Calculated properties

LC-ωPBE-D3(BJ)/SMD//B3LYP-D4 predicts that water-induced In–Sb bond scission in aqueous InCl₂(H₂O)-SbH₂ (a molecular model of InSb) (microsolvated by 3 additional waters, hydrolysis in pure water) (remark: this method missed its lab check; the metal has fewer neighbors than in many solids, so may react far more easily than its film; the metal may hold too few waters; ωB97M-V's barriers on metals are below measured ones) has a ΔG‡ at 25 °C (maximum rise in G from the reactants or any prior minimum) of 100.7 kJ mol⁻¹ and a decadic logarithm of the Eyring–Polanyi rate per bond in s⁻¹ at 25 °C in neat water of -4.9.
LC-ωPBE-D3(BJ)/SMD//B3LYP-D4 gives the aqueous cleavage of the Si-O bond of SiH(OH)2-OSiH3 (a cluster model of hydrogen silsesquioxane) by OH⁻ (3 further explicit waters, etchant at 1 mol/L, associative path) (remark: this method missed its lab check) a ΔG‡ at 25 °C (maximum rise in G from the reactants or any prior minimum) of 54.3 kJ mol⁻¹ and a log10 of the per-bond transition state theory rate in s⁻¹ at 25 °C in 1 M etchant of 3.3.
ωB97M-V/C-PCM//B3LYP-D4 predicts that Sn–O bond scission in Sn(OH)₃-OSn(OH)₃, a molecular model of SnO₂, via acidic hydrolysis with H₃O⁺ in water (no further explicit waters, etchant at 1 mol/L, hydrolysis) (remark: this method missed its lab check; the metal has fewer neighbors than in many solids, so may react far more easily than its film; the metal may hold too few waters; with so few waters the separated reactants lie too high, so the etchant seems too reactive; ωB97M-V's barriers on metals are below measured ones; forms with a further bridge, which can be much lower, were left out) has a ΔG‡ at 25 °C (maximum rise in G from the reactants or any prior minimum) of 68.9 kJ mol⁻¹ and a log10 of the per-bond transition state theory rate in s⁻¹ at 25 °C in 1 M etchant of 0.7.
LC-ωPBE-D3(BJ)/SMD//B3LYP-D4 predicts that NH₃-facilitated water attack on cluster-modeled SiO₂ (Si(OSiH₃)₂F-OSiH₃) with Si-O bond rupture in an aqueous medium (3 additional explicit H₂O, etchant at 1 mol L⁻¹, alternative pathway (associative) rather than the lowest found) (remark: this method missed its lab check) has a ΔG‡ at 25 °C (maximum rise in G from the reactants or any prior minimum) of 59.7 kJ mol⁻¹.
ωB97M-V/SMD//B3LYP-D4 predicts that the aqueous cleavage of the Si-N bond of Si(OSi(OH)3)(OH)2-NHSiH3 (a cluster model of nitride with silica on it) by HF2⁻ (3 further explicit waters, etchant at 1 mol/L, associative path) (remark: this method missed its lab check; ωB97M-V's Si-N barriers are far below those from measured etch rates) has a ΔG‡ at 25 °C (maximum rise in G from the reactants or any prior minimum) of 39.5 kJ mol⁻¹, a log10 of the per-bond transition state theory rate in s⁻¹ at 25 °C in 1 M etchant of 5.9 and a log_10 of the second-order transition-state theory rate constant per bond in M⁻¹ s⁻¹ (25 °C, dilute limit) of 5.9.
LC-ωPBE-D3(BJ)/SMD//B3LYP-D4 gives the aqueous cleavage of the Sc-O bond of Sc(OH)2(H2O)-OSc(OH)2(H2O) (a cluster model of Sc2O3) by H2O2 (keeping its O-O bond) (3 further explicit waters, etchant at 1 mol/L, an alternative to the lowest path found, a path on which the metal first binds the new group) (remark: this method missed its lab check; the metal has fewer neighbors than in many solids, so may react far more easily than its film; the metal may hold too few waters; ωB97M-V's barriers on metals are below measured ones; forms with a further bridge, which can be much lower, were left out) a ΔG‡ at 25 °C (maximum rise in G from the reactants or any prior minimum) of 58.3 kJ mol⁻¹.
PBE0-D3(BJ)/SMD//B3LYP-D4 predicts that the aqueous cleavage of the Zn-O bond of Zn(OH)(H2O)2-OZn(OH)(H2O)2 (a cluster model of an oxide of In, Ga, Zn or Sn, such as IGZO or ITO) by HF (3 further explicit waters, etchant at 1 mol/L, an alternative to the lowest path found, a path on which the metal first binds the new group) (remark: this method missed its lab check; the metal has fewer neighbors than in many solids, so may react far more easily than its film; the metal may hold too few waters; ωB97M-V's barriers on metals are below measured ones; forms with a further bridge, which can be much lower, were left out) has a ΔG‡ at 25 °C (maximum rise in G from the reactants or any prior minimum) of 46.1 kJ mol⁻¹.
r2SCAN-D4/SMD//B3LYP-D4 predicts that H₂SO₄-induced splitting of Si(OSiH₃)(OH)₂-OSiH₃ (SiO₂ model cluster) at its Si–O bond under aqueous conditions (associative alternative to the most favorable pathway found, 1 M etchant as a preformed complex, 3 added explicit waters) (remark: this method missed its lab check) has a ΔG‡ at 25 °C (maximum rise in G from the reactants or any prior minimum) of 82.4 kJ mol⁻¹.
ωB97M-V/SMD//B3LYP-D4 predicts that the aqueous cleavage of the Si-O bond of Si((CH2)3NH2)(OH)2-OSiH3 (a cluster model of a low-k film or a silane's monolayer) by water (3 additional explicit water molecules, pure water, associative mechanism) (remark: this method missed its lab check) has a ΔG‡ at 25 °C (maximum rise in G from the reactants or any prior minimum) of 64.5 kJ mol⁻¹ and a decadic logarithm of the Eyring–Polanyi rate per bond in s⁻¹ at 25 °C in neat water of 1.5.
PBE0-D3(BJ)/SMD//B3LYP-D4 gives Ge–H bond cleavage by F⁻ in the germanium cluster model GeH(GeH₃)₂–H in aqueous solution (adduct-free direct pathway, 1 M etchant, 2 added explicit waters) (remark: this method missed its lab check; ωB97M-V's barriers for Ge and SiGe are far above those from measured etch rates) a ΔG‡ at 25 °C (maximum rise in G from the reactants or any prior minimum) of 159.8 kJ mol⁻¹ and a log10 of the per-bond transition state theory rate in s⁻¹ at 25 °C in 1 M etchant of -15.2.
PBE0-D3(BJ)/SMD//B3LYP-D4 gives the rupture of the Si–N bond of Si(OH)₃-N(SiH₃)₂ (a model cluster for silicon nitride) by a water molecule with the aid of the F⁻ anion in aqueous solution (3 additional explicit H₂O, etchant at 1 mol L⁻¹, alternative pathway (associative) rather than the lowest found) (remark: this method missed its lab check; ωB97M-V's Si-N barriers are far below those from measured etch rates) a ΔG‡ at 25 °C (maximum rise in G from the reactants or any prior minimum) of 99.3 kJ mol⁻¹.
r2SCAN-D4/SMD//B3LYP-D4 predicts that the aqueous cleavage of the Si-O bond of SiF-O at a corner of the cage Si4O6, whose other corners bear H (a cluster model of SiO2) by HF2⁻ (with 3 extra explicit water molecules and 1 M etchant, via an associative route) (remark: this method missed its lab check) has a ΔG‡ at 25 °C (maximum rise in G from the reactants or any prior minimum) of 30.2 kJ mol⁻¹ and a log10 of the per-bond transition state theory rate in s⁻¹ at 25 °C in 1 M etchant of 7.5.
LC-ωPBE-D3(BJ)/SMD//B3LYP-D4 predicts that the aqueous cleavage of the Si-Si bond of SiH2F-SiH3 (a cluster model of silicon) by water (3 further explicit waters, in pure water, associative path) (remark: this method missed its lab check; the vibrations don't confirm a saddle) has a ΔG‡ at 25 °C (maximum rise in G from the reactants or any prior minimum) of 104.5 kJ mol⁻¹ and a decadic logarithm of the Eyring–Polanyi rate per bond in s⁻¹ at 25 °C in neat water of -5.5.
PBE0-D3(BJ)/SMD//B3LYP-D4 gives HF-induced splitting of Ge(OH)₂F-SiH₃ (SiGe model cluster) at its Ge–Si bond under aqueous conditions (3 extra explicit H2O, [etchant] = 1 M, direct, adduct-free alternative to the lowest pathway found) (remark: this method missed its lab check; ωB97M-V's barriers for Ge and SiGe are far above those from measured etch rates) a ΔG‡ at 25 °C (maximum rise in G from the reactants or any prior minimum) of 192.9 kJ mol⁻¹.
ωB97M-V/SMD//B3LYP-D4 predicts that the aqueous-phase Ge–Ge cleavage reaction of Ge(GeH₃)(OH)₂-GeH₃ (a cluster model for Ge) with HCl (with 3 extra waters treated explicitly, 1 mol L⁻¹ preassembled etchant, direct pathway involving no adduct) (remark: this method missed its lab check; ωB97M-V's barriers for Ge and SiGe are far above those from measured etch rates) has a largest free energy barrier at 25 °C measured from the reactants or any preceding on- or off-pathway minimum of 129.3 kJ mol⁻¹ and a log₁₀(k_TST/s⁻¹) per bond (25 °C, [preassociated etchant] = 1 M) of -9.9.
LC-ωPBE-D3(BJ)/SMD//B3LYP-D4 predicts that HF-induced splitting of SiF₃-OSi(OH)F₂ (SiO₂ model cluster) at its Si–O bond under aqueous conditions (with 3 extra explicit water molecules and 1 M etchant, via an associative route) (remark: this method missed its lab check) has a ΔG‡ at 25 °C (maximum rise in G from the reactants or any prior minimum) of 25.4 kJ mol⁻¹ and a log10 of the per-bond transition state theory rate in s⁻¹ at 25 °C in 1 M etchant of 8.3.
r2SCAN-D4/SMD//B3LYP-D4 predicts that the aqueous cleavage of the Si-O bond of Si(OH)3-OGa(OH)2(H2O) (a cluster model of a silicate of Ga) by water (helped by H3PO4) (3 further explicit waters, etchant at 1 mol/L, associative path) (remark: this method missed its lab check; the metal has fewer neighbors than in many solids, so may react far more easily than its film; the metal may hold too few waters; forms with a further bridge, which can be much lower, were left out) has a ΔG‡ at 25 °C (maximum rise in G from the reactants or any prior minimum) of 77.6 kJ mol⁻¹ and a log10 of the per-bond transition state theory rate in s⁻¹ at 25 °C in 1 M etchant of -0.8.
LC-ωPBE-D3(BJ)/SMD//B3LYP-D4 gives Si–O bond scission in Si(OH)₂F-OSi(OH)₃, a molecular model of SiO₂, via acidic hydrolysis with H₃O⁺ in water (3 additional explicit H₂O, etchant at 1 mol L⁻¹, alternative pathway (associative) rather than the lowest found) (remark: this method missed its lab check; probably too high, as the hydronium must stay beside the bond) a ΔG‡ at 25 °C (maximum rise in G from the reactants or any prior minimum) of 79.3 kJ mol⁻¹.
PBE0-D3(BJ)/SMD//B3LYP-D4 gives HF-induced splitting of Si(OSiH₃)(OH)₂-OSiH₃ (SiO₂ model cluster) at its Si–O bond under aqueous conditions (1 further explicit water, etchant at 1 mol/L, associative path) (remark: this method missed its lab check) a ΔG‡ at 25 °C (maximum rise in G from the reactants or any prior minimum) of 82.7 kJ mol⁻¹ and a log10 of the per-bond transition state theory rate in s⁻¹ at 25 °C in 1 M etchant of -1.7.
ωB97M-V/C-PCM//B3LYP-D4 predicts that the aqueous cleavage of the Si-O bond of Si(OH)2(O⁻)-OSiH3 (a cluster model of SiO2 in an alkali) by OH⁻ (with 3 extra explicit water molecules and 1 M etchant, via an associative route) (remark: this method missed its lab check; continuum solvation is poor at so high a charge) has a ΔG‡ at 25 °C (maximum rise in G from the reactants or any prior minimum) of 53.2 kJ mol⁻¹ and a log10 of the per-bond transition state theory rate in s⁻¹ at 25 °C in 1 M etchant of 3.5.
LC-ωPBE-D3(BJ)/SMD//B3LYP-D4 gives Si nitride Si-N bond cleavage by H₂F₃⁻ (Si(NH₂)₂F-NHSiH₃ cluster, aqueous phase) (with 3 extra explicit water molecules and 1 M etchant, via an associative route) (remark: this method missed its lab check; probably overstates the barrier, as another protonated group would leave first; ωB97M-V's Si-N barriers are far below those from measured etch rates) a ΔG‡ at 25 °C (maximum rise in G from the reactants or any prior minimum) of 47.8 kJ mol⁻¹ and a log10 of the per-bond transition state theory rate in s⁻¹ at 25 °C in 1 M etchant of 4.4.
ωB97M-V/SMD//B3LYP-D4 gives cleavage of the In–O bond by the oxygen atom of NH₂OH in an In(OH)₂(H₂O)-OIn(OH)₂(H₂O) cluster representing In₂O₃ in water (plus 3 explicit H2O, etchant conc. 1 M, route beginning with attachment of the incoming group to the metal) (remark: this method missed its lab check; the metal has fewer neighbors than in many solids, so may react far more easily than its film; the metal may hold too few waters; ωB97M-V's barriers on metals are below measured ones; forms with a further bridge, which can be much lower, were left out) a largest free energy barrier at 25 °C measured from the reactants or any preceding on- or off-pathway minimum of 49.3 kJ mol⁻¹ and a log10 of the per-bond transition state theory rate in s⁻¹ at 25 °C in 1 M etchant of 4.2.
DLPNO-CCSD(T)/CBS//B3LYP-D4 plus ωB97M-V/SMD solvation predicts that the B-O bond-breaking reaction in wet etching of borosilicate glass (modeled as a B(OH)₂-OSi(OH)₃ cluster) by aqueous HF₂⁻ (3 additional explicit H₂O, etchant at 1 mol L⁻¹, alternative pathway (associative) rather than the lowest found) (remark: this method missed its lab check) has a ΔG‡ at 25 °C (maximum rise in G from the reactants or any prior minimum) of 46.2 kJ mol⁻¹.
LC-ωPBE-D3(BJ)/SMD//B3LYP-D4 predicts that the aqueous cleavage of the Ge-O bond of Ge(OH)2F-OSiH3 (a cluster model of SiGe's oxide) by HF (3 further explicit waters, etchant at 1 mol/L, an alternative to the lowest path found, associative path) (remark: this method missed its lab check) has a ΔG‡ at 25 °C (maximum rise in G from the reactants or any prior minimum) of 37.3 kJ mol⁻¹.
ωB97M-V/C-PCM//B3LYP-D4 predicts that H₃PO₄-induced splitting of Ga(OH)₂(H₂O)-PH₂ (GaP model cluster) at its Ga–P bond under aqueous conditions (plus 3 explicit H2O, etchant conc. 1 M, route beginning with attachment of the incoming group to the metal) (remark: this method missed its lab check; the metal has fewer neighbors than in many solids, so may react far more easily than its film; the metal may hold too few waters; ωB97M-V's barriers on metals are below measured ones) has a ΔG‡ at 25 °C (maximum rise in G from the reactants or any prior minimum) of 84.8 kJ mol⁻¹ and a log10 of the per-bond transition state theory rate in s⁻¹ at 25 °C in 1 M etchant of -2.1.
LC-ωPBE-D3(BJ)/SMD//B3LYP-D4 gives the Si-C bond-breaking step in wet etching of low-k SiCOH (modeled by the SiF₃-CH₃ cluster) by aqueous HF₂⁻ (with 2 extra explicit water molecules and 1 M etchant, via an associative route) (remark: this method missed its lab check) a ΔG‡ at 25 °C (maximum rise in G from the reactants or any prior minimum) of 125.6 kJ mol⁻¹ and a log10 of the per-bond transition state theory rate in s⁻¹ at 25 °C in 1 M etchant of -9.2.
r2SCAN-D4/SMD//B3LYP-D4 gives aqueous Si-N scission with OH⁻ as the etching species (Si(CH₂SiH₃)(OH)₂-NHSiH₃ cluster for SiCN) (with 3 extra explicit water molecules and 1 M etchant, via an associative route) (remark: this method missed its lab check; ωB97M-V's Si-N barriers are far below those from measured etch rates) a ΔG‡ at 25 °C (maximum rise in G from the reactants or any prior minimum) of 66.7 kJ mol⁻¹ and a log10 of the per-bond transition state theory rate in s⁻¹ at 25 °C in 1 M etchant of 1.1.
r2SCAN-D4/SMD//B3LYP-D4 gives Ge–H bond cleavage in Ge(OH)₃-H by HF in aqueous solution (3 additional explicit H₂O, etchant at 1 mol L⁻¹, alternative pathway (associative) rather than the lowest found) (remark: this method missed its lab check; ωB97M-V's barriers for Ge and SiGe are far above those from measured etch rates) a ΔG‡ at 25 °C (maximum rise in G from the reactants or any prior minimum) of 102.7 kJ mol⁻¹.
ωB97M-V/SMD//B3LYP-D4 gives the aqueous cleavage of the B-O bond of B(OH)2-OSi(OH)3 (a cluster model of borosilicate glass) by F⁻ (3 further explicit waters, etchant at 1 mol/L, an alternative to the lowest path found, associative path) (remark: this method missed its lab check) a ΔG‡ at 25 °C (maximum rise in G from the reactants or any prior minimum) of 75.1 kJ mol⁻¹.
r2SCAN-D4/SMD//B3LYP-D4 predicts that the Si-O bond-breaking step in wet etching of low-k SiCOH (modeled by the Si(CH₃)(OH)₂-OH cluster) by aqueous HF₂⁻ (3 additional explicit H₂O, etchant at 1 mol L⁻¹, alternative pathway (associative) rather than the lowest found) (remark: this method missed its lab check) has a ΔG‡ at 25 °C (maximum rise in G from the reactants or any prior minimum) of 62.0 kJ mol⁻¹.
DLPNO-CCSD(T)/CBS//B3LYP-D4 plus ωB97M-V/SMD solvation predicts that the aqueous oxidation of the Ge-Si bond of Ge(SiH3)(OH)2-SiH3 (a cluster model of SiGe) by HO2⁻ (3 further explicit waters, etchant at 1 mol/L, a second alternative to the lowest path found, multistep oxidation) (remark: this method missed its lab check; rough, as a constrained structure stands in for a saddle; ωB97M-V's barriers for Ge and SiGe are far above those from measured etch rates) has a ΔG‡ at 25 °C (maximum rise in G from the reactants or any prior minimum) of 26.6 kJ mol⁻¹.
r2SCAN-D4/SMD//B3LYP-D4 gives aqueous Si-O scission with H₂F₃⁻ as the etching species (Si(OSiH₃)₃-OH cluster for SiO₂) (3 additional explicit H₂O, etchant at 1 mol L⁻¹, alternative pathway (associative) rather than the lowest found) (remark: this method missed its lab check) a ΔG‡ at 25 °C (maximum rise in G from the reactants or any prior minimum) of 42.5 kJ mol⁻¹.